Simulation summary

When one Ar atom in amorphous HfSiO4 is calculated with transition-state theory on rev-vdW-DF2 on r²SCAN+rVV10 geometries (remark: not checked against measurements; a learned potential made the glass; uncertain by an order of magnitude or more; a real film may be far more permeable; in some cells the top is approximate, as no saddle converged), the median log10 gas permeability over 5 cells (mol·m⁻¹·s⁻¹·Pa⁻¹, dilute limit, 25 °C) is -51.3, the median log10 gas permeability over 5 cells (mol·m⁻¹·s⁻¹·Pa⁻¹, dilute limit, 200 °C) is -37.6, the median log10 gas permeability over 5 cells (mol·m⁻¹·s⁻¹·Pa⁻¹, dilute limit, 400 °C) is -30.6 and the median log10 gas permeability over 5 cells (mol·m⁻¹·s⁻¹·Pa⁻¹, dilute limit, 900 °C) is -23.6.